First-principles data

Q: What does r2SCAN meta-GGA give for Sn at the Σ7 (21-30)[0001] symmetric tilt grain boundary in hcp Ru (substituting for Ru, 3.28 solute atoms per nm²)?
A: The closest Sn-Ru approach is 2.73 Å, the Sn solute Bader net charge is 0.60 e and the Δδn (normal expansion, relative to clean GB) is 0.16 Å.